Calculations on OsF$_2$⁻(g) → OsF(g) + F⁻(g) with ωB97M-V//ωB97X-D3(BJ) (remark: not checked against measurements; includes a large, rough spin-orbit shift) yield an E$_{diss}$ at 0 K of 4.24 eV.
With transition-state theory on r²SCAN+rVV10, we obtain for the reaction H* + H* → H2(g) (recombinative desorption) at an adatom and the nearest rest atom (Si-H and Si-H) on otherwise clean Si(111)-2x2 adatom structure (1.54 nm² supercell) (remark: this method missed its lab check on barriers) a log₁₀ of the first-order rate constant for barrier crossing at 400 °C, in s⁻¹ of -3.4, a log₁₀ of the first-order rate constant for barrier crossing at 600 °C, in s⁻¹ of 0.5, a log₁₀ of the first-order rate constant for barrier crossing at 800 °C, in s⁻¹ of 2.9 and a log₁₀ of the first-order rate constant for barrier crossing at 1000 °C, in s⁻¹ of 4.6.
With r²SCAN+rVV10, we obtain for monoclinic (P21/c) HfO2 with Si on 6.25% of the cation sites (clamped to the polar phase's (111) plane at -2% biaxial strain, in its own lowest orientation, one quasi-random Hf30Si2O64 cell) (remark: not checked against measurements; the monoclinic phase is strongly distorted) a minimum pseudocubic lattice parameter of 4.990 Å, an intermediate pseudo-cubic cell parameter of 5.125 Å and a longest pseudocubic axis of 5.343 Å.
With r²SCAN+rVV10, we obtain for the reaction Mo(CO)6 → Mo(CO)5* + CO at a full inhibitor layer of acetic acid (bound by AcOH + NH2* → C2H3O2* + NH3; 4.3 per nm²), less one molecule per cell, on amorphous Si$_3$N$_4$ film surface with NH$_2$ and NH site densities of 4.3 and 4.3 nm⁻², respectively (surface cell area 1.16 nm²) (remark: not checked against measurements; its edge-sharing tetrahedra may be unusually reactive; one patch of a glass that a learned potential made; the slab has a lower form) a ΔE$_{TS}$ (vs. separated reactants) of 0.56 eV, an activation barrier from the adsorbed state of 1.19 eV, an inhibitor-induced shift in transition-state energy (inhibited minus uninhibited surface, each at its best site) of 0.02 eV, an energy of the adsorbed products relative to the separated reactants of 0.19 eV and an energy of the separated products relative to the separated reactants of 0.36 eV.
With transition-state theory on r²SCAN+rVV10, we obtain for the reaction Ru(EtCp)2 → C14H17Ru* + H* (by C-H scission; Ru(EtCp)2 = bis(ethylcyclopentadienyl)ruthenium) at a full inhibitor layer of bis(dimethylamino)dimethylsilane (bound by SiMe2(NMe2)2 → SiC6H17N2* + ½ H2; 0.7 per nm²) on Co(0001) (clean surface) (1.47 nm² supercell, gas pressure 10 Pa) (remark: not checked against measurements; no path to this product was searched; the inhibitors move aside, over an unknown barrier; with estimated vibrations) a log10 of the net rate per site in s⁻¹ at 150 °C, for this reaction in the absence of competing ones of 4.2, a log10 of the net rate per site in s⁻¹ at 250 °C, for this reaction in the absence of competing ones of 4.1 and a log10 of the net rate per site in s⁻¹ at 350 °C, for this reaction in the absence of competing ones of 4.1.
With optB88-vdW//rev-vdW-DF2, we obtain for MoOBr$_2$ on Si-terminated tetragonal MoSi$_2$(112) (remark: the same calculation in rev-vdW-DF2 missed its lab check; some starts fell apart, so it may be short-lived) an energy of adsorption (negative = exothermic) of -4.18 eV and a formation energy (reference phases: Mo(s), HBr(g), H$_2$O(g), H$_2$(g)) of -3.55 eV.
With ωB97M-V//ωB97X-D3(BJ), we obtain for the gas-phase dissociative ionization e⁻ + iPr-amd → CH3CNCH(CH3)2 + NiPr⁺ (rearranged) + 2 e⁻ (parent molecule: the neutral radical of the N,N'-diisopropylacetamidinato ligand) (remark: not checked against measurements) a thermodynamic energy threshold E$_{thr}$ at 0 K of 9.88 eV.
With CCSD(T)//ωB97X-D3(BJ), we obtain for the loss of H⁻ on electron attachment to an isolated CF$_3$CF=CH$_2$ molecule to leave neutral CF$_3$CFCH (parent molecule: 2,3,3,3-tetrafluoropropene) (remark: not checked against measurements) a thermodynamic energy threshold E$_{thr}$ at 0 K of 4.21 eV.
With DFT-r2SCAN, we obtain for an O atom (bonded to 1 In, 1 Ga and 1 Zn; 3.82 Å from the defect) at interstitial H (charge +1; as a hydroxyl; nearest metals Zn at 2.4 Å, Zn at 2.5 Å, Zn at 2.7 Å, Ga at 3.1 Å and Ga at 3.1 Å) in amorphous 1:2:1 indium-gallium-zinc oxide (remark: such values missed their lab check; a learned potential made the glass) an oxygen-17 quadrupolar coupling C_Q of 4.67 MHz and an asymmetry parameter η of the electric field gradient tensor of 0.64.
Calculations on gaseous Mn(dmae)2 (dmae: 2-dimethylaminoethoxo) with PBE0-D3(BJ) yield a R(Mn-O), central atom-ligand of 1.913 Å, a R(Mn-N), central atom-ligand of 2.313 Å, an intrinsic atomic orbital charge on the central Mn of 1.30 e and a QTAIM atomic charge q(Mn) at the central atom of 1.41 e.
With PBE0-D3(BJ)/SMD//B3LYP-D4 with no outer waters, we obtain for the aqueous conversion of [Zn(SO4)(OH)(H2O)4]⁻ (octahedral, singlet, ligand bound by 1 sulfuryl O) to [Zn(SO4)(OH)(H2O)2]⁻ (tetrahedral, singlet, ligand bound by 1 sulfuryl O) (balanced by liquid water; ligand, in any protonation state: sulfate) (remark: not checked against measurements) a ΔG°(25 °C) of -23.5 kJ mol⁻¹.
With HSE06 on r²SCAN geometries, we obtain for an O atom (bonded to 1 In, 1 Ga and 1 Zn; 2.67 Å from the defect) at an O vacancy holding one H (charge +1; as H on metal; the missing O was bonded to 3 In and 1 Zn; nearest metals In at 2.1 Å, In at 2.3 Å, In at 2.4 Å, Zn at 2.4 Å and Zn at 3.0 Å) in InGaZnO$_4$ in the amorphous phase (remark: such values missed their lab check; a learned potential made the glass) an oxygen-17 quadrupolar coupling C_Q of 3.34 MHz.
With r²SCAN-D4//ωB97X-D3(BJ), we obtain for the gas-phase ion-pair formation e⁻ + VO2Cl → VO2⁺ + Cl⁻ + e⁻ (remark: not checked against measurements) a thermodynamic energy threshold E$_{thr}$ at 0 K of 9.46 eV.
With DFT-HSE06, we obtain for a defect pair of O replacing C and O replacing C in 4H-SiC (4H polytype, charge -1, spin 1/2, on the hexagonal site of C and the hexagonal site of C, about C1 symmetry, nucleus: C with 4 Si at 1.87 to 1.94 Å, 1.94 Å from the atom with the most spin) a principal ¹³C hyperfine coupling constant of smallest magnitude of 31.5 MHz, a middle principal component of the carbon-13 HFC tensor (ordered by magnitude) of 31.9 MHz, a ¹³C hyperfine tensor eigenvalue with the largest absolute value of 47.1 MHz and a core-polarization correction to the ¹³C Fermi-contact hyperfine coupling of -4.80 MHz.
Calculations on the surface step TiCl* + H* → Ti* + HCl* over Al-terminated Al$_3$Ti(110) with r²SCAN+rVV10//rev-vdW-DF2 (remark: this method puts whole depositions too far uphill) yield a ΔE$_{rxn}$ (species adsorbed separately) of 2.44 eV.
Calculations on Cl atom transfer from adsorbed SiClI$_2$ to the Si-terminated NbSi$_2$(10-12) surface, leaving SiI$_2$* with harmonic transition-state theory on RPBE//rev-vdW-DF2 (remark: the surface itself rearranges) yield a log₁₀(k_−1/s⁻¹), reverse step, per site with θ = 1 for each reacting adsorbate, T = 300 °C of 7.1.